DFT (r2SCAN) gives Sr₂Pt₂ZnAl [Ibam] an ε_2 at 0.5 eV excluding the intraband (Drude) term of 47, an ε_2 at 0.75 eV excluding the intraband (Drude) term of 30, an ε_2 at 1 eV excluding the intraband (Drude) term of 18, an ε_2 at 1.25 eV excluding the intraband (Drude) term of 18, an ε_2 at 1.5 eV excluding the intraband (Drude) term of 19 and an ε_2 at 2 eV excluding the intraband (Drude) term of 17.